DFT results

GGA-PBEsol run on orthorhombic MgAsP (space group C222), superlattice, 2/2 stacking finished: hole mass (harmonic mean over directions) = 0.273 m_e, shear modulus (Hill average) = 18.67 GPa, Young's modulus (Hill average) = 49.14 GPa, Poisson's ratio (Hill average) = 0.316, longitudinal speed of sound in a polycrystal = 4.644 km/s, transverse speed of sound in a polycrystal = 2.409 km/s
r²SCAN run on tetragonal ZrTiGe2O8 (space group I-4m2), superlattice, 1/1 stacking (remark: doubtful) finished: hole mass (harmonic mean over directions) = 2.267 m_e
MS-B86bl run on trigonal MgYCuAs2 (space group P3m1) (remark: doubtful: the gap is so narrow that the bands may be inverted) finished: hole mass (harmonic mean over directions) = 0.201 m_e
HSE run on hexagonal Cu2AlGaO4 (space group P-6m2), superlattice, 2/2 stacking (remark: doubtful: two programs disagree under PBEsol) finished: hole mass (harmonic mean over directions) = 2.938 m_e
GGA-PBEsol run on ZnCd5SeSTe4 (space group P3m1), 1 + 1 superlattice (remark: doubtful: the gap is so narrow that the bands may be inverted) finished: hole mass (harmonic mean over directions) = 0.156 m_e
WC run on tetragonal CaMgGeSiN4 (space group I-4), superlattice, 1/1 stacking finished: hole mass (harmonic mean over directions) = 1.323 m_e
GGA-PBEsol run on monoclinic CsKCeI5Br (space group Cm), superlattice, 2/2 stacking finished: hole mass (harmonic mean over directions) = 1.249 m_e
BLYP run on tetragonal ReAlSi (space group P4/nmm) (remark: doubtful) finished: hole mass (harmonic mean over directions) = 0.305 m_e
rev-vdW-DF2 run on rhombohedral CaPbTl2Se2Br2 (space group R3m), superlattice, 1/1 stacking finished: hole mass (harmonic mean over directions) = 0.380 m_e
r²SCAN run on monoclinic BaPbZn2Sb2F2 (space group P2_1/m), superlattice, 2/2 stacking (remark: doubtful: the gap is so narrow that the bands may be inverted) finished: hole mass (harmonic mean over directions) = 0.259 m_e
GGA-PBEsol run on trigonal KAuAl2O4 (space group P-3m1), superlattice, 2/2 stacking finished: hole mass (harmonic mean over directions) = 4.577 m_e
GGA-PBEsol run on hexagonal potassium aluminate (space group P6_3/mmc) finished: hole mass (harmonic mean over directions) = 2.011 m_e